Calculated properties

With r²SCAN, we obtain for interstitially incorporated K in amorphous Si4O5N2 (charge +1, Fermi level at mid-gap, mean over cells' lowest sites) (remark: not checked against measurements; a learned potential made the glass) a solution energy referenced to bulk K of -2.09 eV and a solution energy relative to a free K atom of -2.93 eV.
With r²SCAN on r²SCAN+rVV10 geometries, we obtain for one triplet O2 molecule in SiO2 glass with six Si atoms per OH group (represented by Si36O75H6) (at one cell's lowest site, centred 3.07 Å from the nearest atom of the undisturbed glass, closest contact O to H 2.84 Å) (remark: not checked against measurements; the glass is a bond-switching model; the search can miss sites where the gas takes an electron or reacts) an incorporation energy E_inc (free-gas reference, negative means bound) of -0.10 eV.
With r²SCAN+rVV10, we obtain for one Ar atom in low-density amorphous SiO2 (at one cell's lowest site, centred 3.39 Å from the nearest atom of the undisturbed glass, closest contact Ar to O 3.40 Å) (remark: not checked against measurements; the glass is a bond-switching model) an incorporation energy E_inc (free-gas reference, negative means bound) of -0.22 eV and a ZPE term in the dissolution energy of 0.01 eV.
Calculations on an excess Co atom in a SiC:H dielectric with 42% H (charge +2, Fermi level at mid-gap, mean over cells' lowest sites) with DD-PBE0 on r²SCAN geometries (remark: not checked against measurements; the glass is a bond-switching model; charge or spin leaves the guest in some cells) yield a solution energy relative to a free Co atom of 0.45 eV.
With r²SCAN, we obtain for a single Ga interstitial in borosilicate glass containing four B per 15 Si atoms (charge +1, Fermi level at mid-gap, mean over cells' lowest sites) (remark: not checked against measurements; the glass is a bond-switching model) a solution energy referenced to bulk Ga of 1.07 eV and a solution energy relative to a free Ga atom of -1.77 eV.
With r²SCAN on r²SCAN+rVV10 geometries, we obtain for one NO molecule in hydrogenated amorphous silicon carbide (SiC:H) with 42% H (modelled as Si40C44H60) (at one cell's lowest site, centred 2.39 Å from the nearest atom of the undisturbed glass, closest contact O to H 2.42 Å) (remark: not checked against measurements; the glass is a bond-switching model; the search can miss sites where the gas takes an electron or reacts) an incorporation energy E_inc (free-gas reference, negative means bound) of 0.02 eV.
With r²SCAN, we obtain for the N–vacancy complex in cubic V in Im-3m (N next to 5 V, including the vacancy's formation, N taken from NH3 with release of H2) (remark: not checked against measurements; run without spin, though r2SCAN would give the crystal moments; a site further from the vacancy may bind it more) a solution energy E_sol excluding zero-point energy of 0.47 eV and a ZPE-corrected solution energy of 0.05 eV.
Calculations on Ni at the Mo position in tetragonal MoSi2 in I4/mmm (rich limits set by the pure elements or spontaneous vacancies, ignoring other compounds) with RPBE on r²SCAN geometries (remark: not checked against measurements; may not be converged with the cell's size) yield a solution energy of Ni under Mo-rich conditions, relative to bulk Ni of 2.03 eV and a solution energy of Ni under Si-rich conditions, relative to bulk Ni of 0.65 eV.
With RPBE on r²SCAN geometries, we obtain for Ru at the Ti position in hexagonal Ti2AlN in P63/mmc (remark: not checked against measurements) a Ru impurity formation energy, referenced to bulk Ru and bulk Ti of 2.09 eV.
Calculations on interstitially incorporated Al in amorphous W4N (relaxed from the largest voids, mean over sites) with r²SCAN (remark: not checked against measurements; a learned potential made the glass) yield a solution energy referenced to bulk Al of 0.58 eV.
With r²SCAN+rVV10 on r²SCAN geometries, we obtain for an extra Sn atom in hydrogenated amorphous silicon nitride (SiN:H) with 20% H (charge +3, Fermi level at mid-gap, mean over cells' lowest sites) (remark: not checked against measurements; the glass is a bond-switching model; charge or spin leaves the guest in some cells; the guest binds to a flaw of the glass in some cells) a solution energy referenced to bulk Sn of 5.26 eV and a solution energy relative to a free Sn atom of 1.87 eV.
Calculations on Pt at the Zr position in cubic ZrN in Fm-3m (rich limits set by the pure elements or spontaneous vacancies, ignoring other compounds) with optB86b-vdW on r²SCAN geometries (remark: not checked against measurements) yield a solution energy of Pt under Zr-rich conditions, relative to bulk Pt of 5.16 eV and a solution energy of Pt under N-rich conditions, relative to bulk Pt of 2.34 eV.